Formula	System	Theory	Remark	E_seg,min (from a substitutional site in bulk NiSi, negative if bound) [eV]
substitutional Co on Si sites at the (101) twin boundary of MnP-type NiSi	one solute atom per 1.01 nm²	RPBE	not checked against measurements; the solute relaxes over 1 Å off that site	-0.30